Computed values

Within MACE-MPA-0 (machine-learned potential), Pb3Sn3SeTe5 in P2/m is found to have an average volume per atom of 33 Å^3/atom.

Within r2SCAN+D3(BJ), the beryllium selenide BeSe in P-3m1 is found to have an average volume per atom of 18 Å^3/atom.

the calcium aluminum selenide CaAl2Se4 in I422 was studied in r2SCAN, where its average volume per atom equals 25 Å^3/atom.

In2BiO2 in Fmmm was studied in r2SCAN, where its average volume per atom equals 19 Å^3/atom.